Task: estimate the r2SCAN result for trigonal ScAu2Zn2Ga [No. 164].
Answer: V/N 16.9 Å³/atom

Q: What does r2SCAN give for orthorhombic Mg5MoRh6 [No. 71]?
A: The V/N is 14.8 Å³/atom.

Task: estimate the r2SCAN result for tetragonal La2IrPd3Ga4 [No. 115].
Answer: V/N 19.3 Å³/atom

Task: estimate the r2SCAN result for Ca2Pt4GaGe3 [P-4m2].
Answer: V/N 18.6 Å³/atom